Simulation summary

formula, space group, theory, heat of formation [eV atom⁻¹]
Ga5Mo, P6322, r2SCAN, 0.0
Ga7Cs, R-3m, r2SCAN, -0.2
NiZr2Hf, Cmcm, r2SCAN, -0.2
FeWB, P-62m, r2SCAN, -0.3
Ru2Zn6Ga, C2/m, r2SCAN, -0.1
YAgTlCl5, C2/c, r²SCAN+rVV10, -1.8
AuCuCsBr6, P1, r²SCAN+rVV10, -0.7
CdLaCsPo3, Cmcm, r²SCAN+rVV10, -1.1
VCs3Br7, P4/mbm, r²SCAN+U+rVV10, -1.5
Mn2CuCsCl8, P-3, r²SCAN+U+rVV10, -1.4
Sc2MnRb3S6, C2/m, r2SCAN, -1.7
AlPd2Mg8, C2/m, r2SCAN, -0.2
Hg2CuRb3Cl9, P-3m1, r²SCAN+rVV10, -1.4
Ni5YbSi3, Pnma, r2SCAN, -0.7
BaSrMnCu2As2O2, I4mm, r2SCAN, -1.5
Np3InRb2O12, C2/m, r2SCAN, -2.6
C18H10BF2N3, P-1, r²SCAN+rVV10, -0.2
Pd2Ni3Nb, Cmmm, r2SCAN, -0.2
K2Rb3CsI6, C2/m, r²SCAN+rVV10, -1.7
In3AuAgIrY3, P-6, r2SCAN, -0.8
La5CSe4, I4, r²SCAN+rVV10, -1.9
PuNa3S4, P2/c, r2SCAN, -1.5
Ce2Tl5F12, C2/m, r²SCAN+U, -3.0
Ni2Pd9Pt, P4/mmm, r2SCAN, 0.0
CdAg2Na2Cl6, C2/m, r2SCAN, -1.4
NpPaBa2O6, Fm-3m, r2SCAN, -3.4
BiCeBr6, C2/m, r²SCAN+rVV10, -1.4
Cu2EuCaAs2, P-3m1, r2SCAN, -1.0
CoBaIO6, P312, r2SCAN, -1.4
CdCuLa2As2O2, P-4m2, r2SCAN, -1.9
Ba6AsSe2Br3, C2/m, r²SCAN+rVV10, -2.1
ZnTlI3, P1, r²SCAN+rVV10, -0.7